Computed values

Compound  Symmetry  System  Theory  Remark  Surface energy σ [J/m2]  observed
beryllium silicon nitride (BeSiN2)  Pca21, No. 29  (100) face  r2SCAN meta-GGA  -  3.0  -
Ca3Ga2O12Te2(10-1)  P1, No. 1  -  r2SCAN meta-GGA  may be polar  1.2  -
Ni34Zn12N11  Amm2  (001) surface, no spin  r2SCAN meta-GGA  -  0.7  -
C4W9(12-32)  R32, No. 155  -  r2SCAN meta-GGA  -  3.2  -
Cd5Mg2S9Zn2(223)  C2, No. 5  -  r2SCAN+rVV10  -  0.7  -
B2Cr3(111)  P4/mbm, No. 127  -  r2SCAN meta-GGA  -  3.2  -
AsCoP(100)  P21/c, No. 14  no spin  r2SCAN meta-GGA  -  1.2  -
Fe8Ga(110)  I4/mmm, No. 139  -  r2SCAN meta-GGA  -  2.2  -
Mg3Te4Zn(100)  P-43m, No. 215  -  r2SCAN meta-GGA  -  0.5  -
GaPtSe(100)  P21/c, No. 14  -  r2SCAN meta-GGA  -  0.6  -
STe(11-20)  P3121, No. 152  -  r2SCAN+rVV10  -  0.2  -
B2O7Si2(001)  Cm, No. 8  -  r2SCAN+rVV10  -  0.4  -
C3Sc3Y(13-41)  R3c, No. 161  -  r2SCAN meta-GGA  may be polar  1.7  -
AuZnZr(10-13)  P63/mmc, No. 194  -  r2SCAN meta-GGA  -  1.5  -
Ga8S5Te3(10-14)  R3m, No. 160  -  r2SCAN+rVV10  may be polar  0.5  -
PbIr2S4  Fd-3m  (331) surface  r2SCAN meta-GGA  may be polar  0.6  -
MgRh4Te2Zn(001)  P4mm, No. 99  -  r2SCAN meta-GGA  -  0.1  -
LuHf2Pt3Sn2Bi  Imm2  (130) surface  r2SCAN meta-GGA  -  1.6  -
MnFeAl2  I4/mmm  (112) surface  r2SCAN meta-GGA  -  1.6  -
Hf2Os10Sc5Ta3(10-11)  R-3m, No. 166  -  r2SCAN meta-GGA  -  3.1  -
Fe3NbNiSc(10-11)  R3m, No. 160  -  r2SCAN meta-GGA  -  2.2  -
FKXe34(10-10)  P-6m2, No. 187  -  r2SCAN+rVV10  -  0.1  -
Ge16O48OsTi7(110)  P2, No. 3  -  r2SCAN meta-GGA  -  0.7  -
fcc iron(110)  -  -  r2SCAN meta-GGA  -  2.4  Fe (fcc, Fm-3m): mean surface energy = 2.2 J/m²
Zr3Os3SiP2  P-62m  (11-21) surface  r2SCAN meta-GGA  -  1.9  -
GaSi5V3(30-31)  P3121, No. 152  -  r2SCAN meta-GGA  -  2.0  -
bismuth titanate (Bi4Ti3O12)  Pc, No. 7  (011) face  r2SCAN meta-GGA  -  0.9  -
SSe5(001)  P1, No. 1  -  r2SCAN+rVV10  -  0.2  -
Ca4NiO6(12-32)  R-3c, No. 167  no spin  r2SCAN meta-GGA  -  1.3  -
HgVO3  P-1  (1-10) surface  r2SCAN+rVV10  -  0.6  -
Al4In(0001)  P-3, No. 147  -  r2SCAN meta-GGA  -  0.4  -
BaPdIn2  Cmcm  (130) surface  r2SCAN meta-GGA  -  0.7  -